Calculated properties

| Formula | Case | Method | Bulk-to-surface increase in magnetic moment Δμ of the most strongly magnetic species [μ_B] |
|---|---|---|---|
| Ruddlesden-Popper Sr3Mo2O7 | face: (0 0 1) | the study of a magnetic slab (r2SCAN) | 0.00 |